DFT results

am-InGaZnO4, In atom (bonded to 5 O at 2.02 to 2.40 Å), defect-free, melt-quenched sample 8 by r²SCAN (remark: such values missed their lab check, which had only other elements; a learned potential made the glass) -> nuclear quadrupole interaction constant C_Q(¹¹⁵In) 308 MHz, quadrupolar asymmetry 0.29